formula, case, theory, remark, quadrupole coupling eQVzz/h of ⁴⁷Ti [MHz], field-gradient asymmetry η
rutile (titania), "Ru replacing Ti (Ru_Ti), charge -1, spin 1/2, about D2h symmetry, nucleus: Ti with 6 O at 1.94 to 2.01 Å, 3.57 Å from the atom with the most spin, mean of 4 alike", DFT-HSE06, not checked against measurements, -20.0, 0.54